Computed values

Task: estimate the r²SCAN ΔSCF on r²SCAN+rVV10 geometries result for an O atom (in C4H11O3Si; bonded to H and Si) of the adsorbed product of the step O-Si(OEt)3* + H2O → O-Si(OH)(OEt)2* + EtOH (earlier: Si(OEt)4 binds at O-H and loses OEt as EtOH) on hydroxylated monoclinic HfO2(-111), with 2.3 terminal OH and 2.3 bridging OH per nm² (coverage 0.76 per nm²) (remark: its lab check passed, but had no case like this; the product may have lower forms).
Answer: O 1s BE (vs. E_vac of the adsorbate-free surface, one-point calibration to experiment) 536.94 eV, EB(O 1s) − EB(substrate O 1s) 1.74 eV, O 1s core-level shift excluding final-state screening, relative to the same line of the substrate -0.25 eV and O 1s core-level shift from the substrate line (final-state part only) 1.99 eV